Computed values

Q: What does DFT-PBEsol give for Ba2CuO6Te (I4/mmm)?
A: The net magnetic moment μ is 0.09 μB per atom.

Task: estimate the MACE-MPA-0 (machine-learned potential) result for Hf5InSc3 (Fmm2).
Answer: E_form -0.03 eV atom⁻¹

Task: estimate the DFT (LDA) result for CaSe4Sr (C2).
Answer: average volume per atom 25.4 A^3/atom

Task: estimate the HISS result for ScZrIr2 (C2/m).
Answer: average DOS within approximately ±0.4 eV of the Fermi level 0.282 states/eV per atom

Task: estimate the OFR2 result for CaO3Sr2 (P-3m1).
Answer: computed min. direct gap 3.566 eV

Task: estimate the DFT-PBEsol result for Ba2MnO2Sb2Zn2 (I4/mmm).
Answer: net magnetic moment μ 0.54 μB per atom

Q: What does DFT-r2SCAN give for Hf2NSn (R3m)?
A: The (ρλ)_ab is 10.13 10⁻¹⁶ Ω m² and the ρλ along the c-axis is 31.98 10⁻¹⁶ Ω m².

Q: What does vdW-DF2 give for As2Ir2SeTe (P2_1)?
A: The computed VBM–CBM gap is 0.53 eV.

Q: What does DFT-PBEsol give for AgInNi2 (P6_3/mmc) (remark: doubtful)?
A: The electrical resistivity at 300 K is 13.0 μΩ-cm.

Task: estimate the DFT-HSE06 result for AgAl2BaSi (Imm2).
Answer: computed VBM–CBM gap 0.00 eV

Q: What does DFT (LDA) give for Cu4InSc (F-43m)?
A: The E_form is -0.32 eV atom⁻¹.

Q: What does DFT-PBEsol give for GaO2Pd (R-3m)?
A: The average volume per atom is 11.2 A^3/atom.